formula	space group	system	functional	remark	result	measured
TiCrC2	P63/mmc, #194	neutral Cr-site vacancy, 32 atoms/cell	MS1	-	electronic DOS in a window of about ±0.4 eV centered on the Fermi energy 0.385 states/eV per atom	-
In2MnTi2S6	C2/m	-	mBEEF	doubtful: it includes the strain energy of another functional's geometry	ΔE_f -1.00 eV atom⁻¹	-
Fe8N	I4/mmm	-	GGA-PBEsol	-	lattice constant a 5.571 angstrom; c lattice constant 6.142 angstrom; mass per unit volume 8.027 g/cm^3; average nearest-neighbor distance 2.007 angstrom; separation of the closest pair of atoms 1.801 angstrom	a = 5.72, c = 6.292 Å (α''), density = 7.5 g/cm³ (x-ray density)
FeRh3Al2	P4/mmm	(101) surface, 5.6 Å film	r²SCAN	-	average nearest-neighbor distance 2.455 angstrom; vertical distance between the film's topmost and bottommost nuclei 4.360 angstrom; separation of the closest pair of atoms 2.435 angstrom	-
Fe6BGe2	P-62m	-	HSE	doubtful: it includes the strain energy of another functional's geometry	ΔE_f 0.00 eV atom⁻¹	-
RbTbCdTe3	Cmcm, #63	neutral Te-site vacancy (4-fold site), 36 atoms/cell	GGA-PBEsol	not the ground state	average outward displacement of the defect's nearest neighbors -0.274 angstrom; maximum host-atom displacement Δr_max 0.757 angstrom	-
HgAsP(11-20) surface	P3m1, #156	7.0 Å thin film	HISS	doubtful: it includes the strain energy of another functional's geometry	surface energy 0.33 J/m2	-
Pb6CdSnS8	P2/m, #10	-	HISS	-	calculated max. energy gap near E_F 0.655 eV; calculated ε(lowest unoccupied) − ε(highest occupied) 0.655 eV	-
ordered CdGeAs1.5P0.5	C2, #5	-	r²SCAN	-	volume 24.6 Å³ per atom	-
Sn2PtS6	C2/m, #12	two-dimensional (2D) nanosheet, 1 monolayer	rev-vdW-DF2	-	electron band mass 0.78 m0	-
ordered In0.5Ga0.5S0.5Te0.5	-	neutral Te-site vacancy in a sheet, 36 atoms/cell	HSE	-	calculated max. energy gap near E_F 1.108 eV; calculated ε(lowest unoccupied) − ε(highest occupied) 1.108 eV	-
Sr2Mg2GaSn	Pmc21, #26	-	SCAN+rVV10	doubtful: it includes the strain energy of another functional's geometry	ΔE_f -0.50 eV atom⁻¹	-
CoAlCl6	C2, #5	-	rVV10	-	calculated smallest valence-to-conduction band gap at the same k-point 1.273 eV	-
Cu2CdSnS2Se2	Fmm2, #42	Cl substitutional on Se, sublattice concentration 1/8	HSE	-	calculated max. energy gap near E_F 1.087 eV; calculated ε(lowest unoccupied) − ε(highest occupied) 0.000 eV	-
MnNiSn(110) surface	F-43m, #216	6.1 Å thin film	GGA-PBEsol	doubtful	spin polarisation in the vicinity of the Fermi level -28.63 %	-
Y3Zn4Al7	C2/m, #12	Mg substitutional on Zn (9-fold site), sublattice concentration 1/12	BEEF-vdW	doubtful: it includes the strain energy of another functional's geometry	substitution energy E_sub 0.68 eV	-
In4GaAl2N7	Cm, #8	Pb substitutional on In (site 1 of 4), sublattice concentration 1/8	LDA	doubtful: it includes the strain energy of another functional's geometry	substitution energy E_sub 2.12 eV	-
Hf3GeCN	P-3m1	-	GGA-PBEsol	-	electronic DOS in a window of about ±0.4 eV centered on the Fermi energy 0.302 states/eV per atom; VRH shear modulus G 118.6 GPa; E_VRH 296.3 GPa; elastic stiffness constant C11 341.8 GPa; elastic stiffness constant C12 100.5 GPa; elastic stiffness constant C13 142.9 GPa	-
Y2Ir3PtSi4	C222	As substituting for Si (site 3 of 3), 1 in 12	r²SCAN+SOC	-	electronic DOS in a window of about ±0.4 eV centered on the Fermi energy 0.417 states/eV per atom	-
In5GaNAs5	P1	neutral Ga-on-In antisite (site 5 of 5), 24-atom cell, from the pure elements	r²SCAN	-	formation energy -0.28 eV	-
KScTi2O6(001) surface	C2/c, #15	8.8 Å thin film	HISS	-	electron affinity (EA) 1.75 eV	-
ordered ZnSe0.75Te0.25	Pmm2, #25	Bi substitutional on Te, sublattice concentration 1/4	r²SCAN+D3(BJ)	-	substitution energy E_sub 1.74 eV	-
InSbSeTe2	R-3m	sheet, 1 layer	PBEsol+D3	doubtful	electron affinity (EA) 4.84 eV	-
In2V2O7	C2/m	Pb substituting for In, 25% Pb	GGA-PBEsol	-	total spin moment per cell 3 μB; max. atomic spin moment m_s 0.652 μB	-
Ta2Al	I41/amd	(001) surface, 12.9 Å film	r²SCAN	-	surface energy 2.25 J/m2	-
cadmium diiodide	-	Zn substitutional on Cd in a sheet, sublattice concentration 1/16	HSE	-	valence band maximum below the vacuum level 7.03 eV	-
MgV2HfO6	R3, #146	-	r²SCAN	-	lattice constant a 5.158 angstrom; c lattice constant 13.94 angstrom	-
FrNbF6	R-3	(11-20) surface, 4.1 Å film	HSE	-	valence band maximum below the vacuum level 10.90 eV	-
AuAgSb(110) surface	F-43m, #216	9.1 Å thin film	r²SCAN	-	surface energy 0.53 J/m2	-
BaSrPdAg	F-43m, #216	neutral Ba-site vacancy, relative to the pure elements, supercell of 32 atoms	r²SCAN	-	formation energy 1.85 eV	-
ScInSe3	Cmc21, #36	-	PET-MAD-S 1.6+D3(BJ) (machine-learned potential)	-	volume 25.4 Å³ per atom	-
WCr2PtN	P4/mmm	neutral Cr-on-W antisite, 40-atom cell	r²SCAN	-	electronic DOS in a window of about ±0.4 eV centered on the Fermi energy 0.673 states/eV per atom; spin polarisation in the vicinity of the Fermi level -0.06 %; total spin moment per cell 2.552 μB; max. atomic spin moment m_s 2.587 μB	-